Computed values

At the r²SCAN+D3(BJ)-ATM level, LiBiTi2O6 (P4mm) (remark: without LO-TO splitting) shows a highest Γ-point phonon frequency of 812 cm^-1.

According to MACE-MPA-0 (machine-learned potential), In3NbTe2 (I4/mmm) (remark: doubtful: it relaxed to a cell whose proportions differ from the given one's by over 8%; without LO-TO splitting) has a highest Γ-point phonon frequency of 220 cm^-1.

According to PBEsol, CaO3 (Aea2) ((001) plane strained biaxially by +1%) (remark: without LO-TO splitting) has a highest Γ-point phonon frequency of 926 cm^-1.

According to PET-OMat-S (machine-learned potential), SrZrAu2 (P4/mmm) (remark: without LO-TO splitting) has a highest Γ-point phonon frequency of 148 cm^-1.

According to rVV10, AlSSeTl (Pm) (remark: without LO-TO splitting) has a highest Γ-point phonon frequency of 407 cm^-1.

According to MACE-MPA-0 (machine-learned potential), BiK2Li4Sb (Pmm2) (uniaxial [001] strain of -2.25%) (remark: without LO-TO splitting) has a highest Γ-point phonon frequency of 376 cm^-1.

At the r²SCAN level, Ag9Pt (P4/mmm) (remark: without LO-TO splitting) shows a highest Γ-point phonon frequency of 173 cm^-1.

According to HSE06, Pb2Si3Sn3 (Amm2) (remark: without LO-TO splitting) has a highest Γ-point phonon frequency of 395 cm^-1.